rhombohedral InAlO₃ in No. 160; MACE-MPA-0 (machine-learned potential); bulk elastic modulus 178 GPa